DFT results

[PBEsol] PPbSY [P4/mmm, tetragonal], neutral S_P, 32-atom cell: density of states within about 0.4 eV of the Fermi energy = 0.125 states/eV per atom